Computed values

- Sr2LaCu6 (space group P6/mmm): r2SCAN meta-GGA nearest neighbours (Cu–Cu) 2.44 Å, nearest neighbours (La–Cu) 3.19 Å, nearest neighbours (Sr–Cu) 3.21 Å
- PbB12H12 (space group P31c): r2SCAN meta-GGA energy of formation -0.20 eV/atom
- LaGdO$_{2}$I$_{2}$ (space group P4mm, no. 99): r²SCAN+rVV10 mean Bader charge (La) 2.04 e, mean Bader charge (Gd) 2.08 e, mean Bader charge (O) -1.36 e, mean Bader charge (I) -0.70 e
- P3BrCl14 (space group I4/m): r²SCAN+rVV10 shifted to the HSE06 gap refractive index at long wavelengths 1.94, electronic permittivity 3.77, refractive index at 589 nm 2.04, birefringence at long wavelengths 0.011, birefringence at 589 nm 0.028, Abbe number 8.8
- ZrTi$_{2}$AuC (space group P4/mmm, no. 123): r2SCAN meta-GGA bulk modulus 173 GPa
- Zn$_{2}$GeBr$_{6}$ (space group C2/c, no. 15): r²SCAN+rVV10 mean electron mass 0.75 m_e
- Cs$_{2}$CdHfS$_{4}$ (space group Fddd, no. 70): r2SCAN meta-GGA r2SCAN gap without the coupling 3.49 eV
- V$_{2}$Ir$_{9}$Pt (space group P4/mmm, no. 123): r2SCAN meta-GGA volume 14.0 Å³/atom
- Mn$_{2}$Au$_{3}$ (space group I4/mmm, no. 139): r2SCAN meta-GGA shear modulus 34.9 GPa, Young's modulus 95.9 GPa, Poisson ratio 0.37, density 14 g/cm³, hydrostatic bulk modulus 126 GPa, universal anisotropy index 8.6
- FePtGaO6 (space group P-31c): r²SCAN+U gap slope with pressure -2.5 meV/GPa, calculated gap slope with log volume 0.45 eV, calculated least direct gap slope with log volume 1.20 eV, log moment slope with log volume 0.52, hydrostatic bulk modulus 178 GPa
- SmIrSi$_{3}$ (space group I4mm, no. 107): r2SCAN meta-GGA reflectance (450 nm) 52 %, reflectance (550 nm) 53 %, reflectance (633 nm) 56 %, reflectance (650 nm) 56 %
- C$_{7}$H$_{7}$NO$_{2}$S (space group P2$_{1}$/c, no. 14): r²SCAN+rVV10 nearest neighbours (C–H) 1.08 Å, nearest neighbours (O–N) 1.24 Å, nearest neighbours (C–C) 1.36 Å, nearest neighbours (C–S) 1.70 Å